Simulation summary

Calculations on monoclinic (P21/c) Hf0.5Zr0.5O2 with Lu on 6.25% of the cation sites and Ta on 6.25% of the cation sites (stress-free, one quasi-random Hf14Zr14Lu2Ta2O64 cell) with HSE06 yield a mean static dielectric constant at fixed strain of 18.5, a smallest principal component of the clamped static dielectric tensor of 15.4, a middle eigenvalue of the static dielectric tensor at fixed strain of 19.1 and an ε_max^S (static, largest principal value) of 20.9.

Calculations on HfO₂ in the polar orthorhombic Pca2_1 phase (epitaxially strained to the (111) plane of the polar phase at -1% biaxial strain, in its own lowest-energy orientation) with PBEsol (remark: not checked against measurements) yield a shortest edge length of the pseudo-cubic unit cell of 4.999 Å, a middle pseudocubic lattice parameter of 5.025 Å and a longest pseudocubic lattice constant of 5.205 Å.

Calculations on the gas-phase electron-impact dissociative ionization CF₃OCH₃ + e⁻ → OCH₃⁺ (rearranged) + CF₃ + 2e⁻ (parent molecule: methyl trifluoromethyl ether) with PBE0-D3(BJ)//ωB97X-D3(BJ) yield a thermochemical threshold at 0 K of 11.57 eV.

Calculations on the reaction O-[C5H13O2Si]* + HfCl4 → O-HfCl3* + [C5H13O2Si]Cl* at a full inhibitor layer of trimethoxy(propyl)silane (bound by Si(nPr)(OMe)3 + H* → SiC5H13O2* + CH4O; 2.0 per nm²) on amorphous TiO2 with 4.1 OH per nm² (1.46 nm² cell) with optB88-vdW//r²SCAN+rVV10 (remark: not checked against measurements; one patch of a glass that a learned potential made; the top may be a constrained point on the way into the layer) yield a transition-state energy relative to the separated reactants of -0.68 eV.

With PBE0-D3(BJ)/SMD//B3LYP-D4, we obtain for HCl attack on an In(OH)₂(H₂O)-SbH₂ cluster representing InSb with In–Sb bond rupture in aqueous medium (extra explicit H2O: 3, etchant: 1 mol/L, preassociated, pathway: metal binds incoming ligand first) (remark: this method missed its lab check; the vibrations don't confirm a saddle; includes the metal's uptake of water; the metal may hold too few waters) a relative Gibbs energy of TS3 (In-Sb scission, 25 °C, separated reactants = 0) of 18.5 kJ/mol.

With PBE0-D3(BJ), we obtain for gaseous La(C5Me5)3 a shortest centre–ligand La–C bond length of 2.871 Å, a max. La-C bond length (central atom to ligand) of 2.935 Å, an IAO charge on the central La of 1.14 e and a net Bader charge on the La center of 1.85 e.

With r²SCAN+rVV10, we obtain for Ge-doped m-Hf₀.₅Zr₀.₅O₂ (P21/c), 6.25 cat% Ge (Hf₁₅Zr₁₅Ge₂O₆₄ SQS supercell, one configuration, matched to the polar phase's (001) plane at +2% biaxial strain, own lowest-energy orientation) a mean BEC of Ge of 4.42 e, a mean BEC of Hf of 5.15 e, a mean BEC of Zr of 5.25 e and a mean BEC of O of -2.58 e.

With HSE06 (partly with r²SCAN force constants) + T-matrix and Boltzmann transport, we obtain for Sb on Al's site in alpha-Al2O3 in R-3c (charge -2, Sb relaxed off the site, no free-carrier scattering, 1e20 defects/cm³) (remark: the same calculation in r2SCAN missed its lab check on dopants that give free carriers; the defect's scattering is probably a little low; the change in the bonds probably reaches beyond the atoms calculated) a ⟨τ_ph-def⁻¹⟩ at 2 THz (IFC perturbation only) of 2.9 ns⁻¹, a ⟨τ_ph-def⁻¹⟩ at 3 THz (IFC perturbation only) of 16 ns⁻¹, a ⟨τ_ph-def⁻¹⟩ at 4 THz (IFC perturbation only) of 62 ns⁻¹, a ⟨τ_ph-def⁻¹⟩ at 6 THz (IFC perturbation only) of 350 ns⁻¹, a ⟨τ_ph-def⁻¹⟩ at 8 THz (IFC perturbation only) of 250 ns⁻¹ and a ⟨τ_ph-def⁻¹⟩ at 12 THz (IFC perturbation only) of 290 ns⁻¹.

With PBEsol, we obtain for hexagonal TaZn₂ in P6₃/mmc, hexagonal (at the r2SCAN equilibrium geometry) a ballistic conductance per unit area across the (0001) plane of 0.312 ×10¹⁵ S/m², a ballistic conductance per unit area across the (101̄0) plane of 0.236 ×10¹⁵ S/m², a ballistic conductance per unit area across the (112̄0) plane of 0.232 ×10¹⁵ S/m² and a ballistic conductance per unit area across the (101̄1) plane of 0.254 ×10¹⁵ S/m².

With PBE0-D3(BJ), we obtain for gaseous IrCp(chd) (chd: 1,3-cyclohexadiene) a dipole moment of the molecule, μ of 0.93 D, a highest occupied molecular orbital eigenvalue, ε_HOMO of -5.72 eV, a calculated H-L gap of 5.52 eV, a ZPE of 551.6 kJ/mol, a S⦵(298 K) of 415 J/(mol K) and a harmonic frequency of the strongest IR band of 3031 cm⁻¹.

With HSE06-D3(BJ)//r²SCAN+rVV10, we obtain for the reaction Cl* + H* → HCl(g) (recombinative desorption) with one atom from each of two neighbouring top atoms that aren't dimerised (GeH-Cl and GeH-H) on otherwise H-covered Ge (001)-2×1 surface with +1.5% in-plane lattice strain (2.64 nm² supercell) (remark: r2SCAN+rVV10 missed its lab check on barriers; a lower path may exist) an activation energy E_a of 2.01 eV and a barrier for the back reaction of the adsorbed products of 1.61 eV.

With RPBE//r²SCAN+rVV10, we obtain for the reaction O-VOCl2* + H2O → O-VOCl(OH)* + HCl (co-reactant's ligand exchange; following O-H* + VOCl3 → O-VOCl2* + HCl; the grafted V is bonded to one O of the surface) on α-cristobalite SiO₂(101) with 4.9 Q3 silanols (single Si-OH) per nm² (1.63 nm² supercell) (remark: not checked against measurements) an E_ads before reaction (negative = bound) of -0.34 eV, an energy of the separated products relative to the separated reactants of 0.31 eV, a reaction energy ΔE, separated reactants → separated products, at the most favorable site found of 0.11 eV, an E_rxn with the gaseous product still adsorbed, relative to the separated reactants of 0.23 eV and a desorption energy of the gaseous product of 0.08 eV.